[B2GP-PLYP-D3(BJ)//ωB97X-D3(BJ)] the gas-phase dissociative electron attachment e⁻ + CrO2H(OiPr) → CrO2(OiPr)⁻ + H (remark: not checked against measurements; the double hybrid and the other functionals disagree): Eth (thermochemical, 0 K) = 1.11 eV
[r2SCAN+rVV10] m-HfO2 (111) slab in vacuum (P21/c, 5 cation layers), with 4 × (O replaced by 2 F) on each face per 49 Å² cell (remark: not checked against measurements): average nearest-neighbour bond length in cation plane 1 counted inwards from the surface (mean of upper and lower faces) = 2.084 Å, average nearest-neighbour bond length in cation plane 2 counted inwards from the surface (mean of upper and lower faces) = 2.126 Å, average nearest-neighbour bond length in cation plane 3 counted inwards from the surface (mean of upper and lower faces) = 2.124 Å
[LAK on r2SCAN geometries] a-InGaZnO4 obtained at a quenching rate of 3 K ps⁻¹, O atom (bonded to 2 In and 1 Zn at 1.97 to 2.14 Å), defect-free, quenched sample 7 (remark: such values missed their lab check; a learned potential made the glass; the sign means little, as η is near 1): ¹⁷O quadrupole coupling constant (C_Q) = -3.55 MHz
[B2GP-PLYP-D3(BJ)//ωB97X-D3(BJ)] the gas-phase dissociation Ru(OMe) → Ru + OCH3 (remark: not checked against measurements; an atom's spin-orbit lowering may be too small): bond dissociation energy at 0 K = 2.78 eV
[DLPNO-CCSD(T)/CBS//B3LYP-D4 plus ωB97M-V/SMD solvation] HCl-mediated Si–N bond cleavage in the Si(OH)3-NHSiH3 cluster model of SiN_x in water, 3 further explicit waters, etchant at 1 mol/L, its parts already together, associative path (remark: this method missed its lab check; ωB97M-V's Si-N barriers are far below those from measured etch rates): free energy of activation ΔG_act (25 °C, max. rise from reactants or any prior minimum) = 46.2 kJ/mol, log10 of the per-bond transition state theory rate in s⁻¹ at 25 °C with 1 M preformed etchant complex = 4.7
[DD-r2SCAN] corundum (alumina), Fe(Al), in its lowest form at each charge (remark: the supercell may bias an open shell's anisotropy; not checked against measurements): linear strain dependence of the formation energy under in-plane biaxial tension on (001), defect charge +1, Fermi level pinned at the valence band edge = 77 meV/%, lowest slope of formation energy vs. tensile strain among defect orientations, uniaxial stress along [100], charge +1, Fermi level at the valence band maximum = 19 meV/%, formation energy change per unit tensile strain under [100] uniaxial stress, highest value over orientations, q = +1, EF at the valence band maximum = 33 meV/%
[HSE06 on r2SCAN geometries] a-InGaZnO (In:Ga:Zn = 4:2:3), In atom (bonded to 6 O; 3.87 Å from the defect) at an O vacancy holding one H (charge +1; as H on metal; the missing O was bonded to 1 In, 1 Ga and 2 Zn; nearest metals Zn at 1.8 Å, Zn at 2.1 Å, In at 2.5 Å, Ga at 2.9 Å and Zn at 3.4 Å) (remark: such values missed their lab check, which had only other elements; a learned potential made the glass): ¹¹⁵In nuclear quadrupole coupling constant (C_Q) = -165 MHz
[PBEsol on rescaled r2SCAN geometries] molybdenum (space group Im-3m), freestanding 2.9-nm-thick (110)-oriented thin film, 13 atomic layers, with 7.1 H atoms/nm² adsorbed in an ordered layer on the top face (remark: this method missed its lab check on elements' work functions): average work function of the top and bottom surfaces = 4.66 eV
[r2SCAN+rVV10] a shorted capacitor of wurtzite AlN (0001) between VN(001) electrodes, 8 cation planes thick, rock-salt VN strained to fit the film, abrupt single-domain model (remark: not checked against measurements): algebraically smaller principal strain of the electrode made commensurate with the film (compression negative) = -7.3 %, principal strain ε_max of the electrode constrained to the film lattice (negative if compressive) = -6.4 %
[HSE06 on r2SCAN geometries] amorphous In-Ga-Zn oxide (In:Ga:Zn = 1:2:1), O atom (neighbours Ga at 1.80 Å (which has 3 O), Zn at 1.94 Å (4 O), In at 2.17 Å (6 O); 2.84 Å from the defect) at an O vacancy (charge +1; the missing O was bonded to 3 Ga; nearest metals Ga at 1.8 Å, Ga at 1.8 Å, Ga at 2.4 Å, Ga at 3.3 Å and Zn at 3.4 Å) (remark: a learned potential made the glass; this form is never the stable one in HSE06): s-channel spin population in the atom's projector augmented-wave sphere = 0.005 electrons, α minus β p-electron population in the atom's PAW sphere = 0.065 electrons
[r2SCAN-D4/SMD//B3LYP-D4] Hf–N bond scission by HCl(aq) in the Hf(OH)3-NH2 cluster model of an oxidized Hf nitride surface, 3 further explicit waters, etchant at 1 mol/L, its parts already together, a path on which the metal first binds the new group (remark: this method missed its lab check; the change with temperature is unreliable; the metal has fewer neighbors than in many solids, so may react far more easily than its film; the metal may hold too few waters; ωB97M-V's barriers on metals are below measured ones): log10 of the per-bond transition state theory rate in s⁻¹ at 80 °C with 1 M preformed etchant complex = 3.9
[DLPNO-CCSD(T)/CBS//B3LYP-D4 plus ωB97M-V/SMD solvation] the aqueous reaction CH3C(O)OOH + SiH(SiH3)2(OSiH3) → CH3COOH + Si(OH)(SiH3)2(OSiH3), undissociated molecules at 1 mol/L in pure water, no explicit solvent (remark: checked against only a few measurements): Gibbs free energy of reaction at 25 °C = -442.4 kJ/mol
[transition-state theory on rev-vdW-DF2//r2SCAN+rVV10] SiOCH model surface of methylated a-SiO2 (2.8 Si-CH3/nm², 1.4 OH/nm²), reaction O-H* + RuCpEt(CO)2 → O-Ru(C5H5)(CO)2* + C2H6 (RuCpEt(CO)2 = dicarbonyl(cyclopentadienyl)(ethyl)ruthenium), 1.45 nm² cell, gas at 10 Pa (remark: this method missed its lab check on sticking probabilities; a lower path may exist; one patch of a glass that a learned potential made; the slab may have a lower form; with estimated vibrations): log10 of the net rate per site in s⁻¹ at 150 °C, ignoring competing reactions = -11.4, log10 of the net rate per site in s⁻¹ at 250 °C, ignoring competing reactions = -9.5, log10 of the net rate per site in s⁻¹ at 350 °C, ignoring competing reactions = -8.1, log10 of the net rate per site in s⁻¹ at 450 °C, ignoring competing reactions = -7.2
[r2SCAN+rVV10] otherwise H-terminated 4H-SiC(000-1), reaction H(g) + F* → HF(g) (abstraction by a radical) at a surface C atom, a neighbouring C bears H, 0.98 nm² cell (remark: charges from the smooth valence density): Bader charge QB (reacting C, TS) = -1.76 e, Bader charge QB (reacting F, TS) = -0.59 e, Bader charge QB (reacting H, TS) = 0.12 e
[B2GP-PLYP-D3(BJ)//ωB97X-D3(BJ)] gas-phase dissociative electron attachment e⁻ + HiPr-fmd → (CH3)2CHNHCHNC(CH3)2⁻ + H, parent molecule: N,N'-diisopropylformamidine (remark: not checked against measurements): Eth (thermochemical, 0 K) = 3.51 eV
[PBE0-D3(BJ)] the gas-phase reaction Al(CH2CHCH2)I2 → AlI + CH2CHCH2I (remark: a bond opens before this saddle, over an unknown barrier): imaginary frequency of the transition state (magnitude) = 199 cm-1, Al-I separation at the saddle point for the dissociating bond = 3.121 Å, Al-C separation at the saddle point for the dissociating bond = 3.443 Å, C-I bond length in the transition state (forming bond) = 2.284 Å